First-principles data

| crystal | space group | theory | lattice constant a [Å] | lattice constant b [Å] | lattice constant c [Å] | density [g/cm³] | mean distance to the nearest neighbour [Å] | shortest distance between two atoms [Å] |
|---|---|---|---|---|---|---|---|---|
| Cd3SSeTe | Imm2 | DFT (PBE) | 4.431 | 4.432 | 18.65 | 5.223 | 2.673 | 2.606 |